Computed values

Calculations on Sr<sub>2</sub>SbVO<sub>6</sub> (space group Pm, monoclinic) (-2% uniaxial deformation along [100]) with PBE (remark: doubtful: the k-mesh, or the interpolation on it, may be too coarse) yield a total magnetic moment per atom of 0.07 μB/atom.
Calculations on WMo<sub>2</sub> (space group Fmmm, orthorhombic) ((100)-plane biaxial strain: -2%) with PBE yield a volume per atom of 15.5 Å³/atom.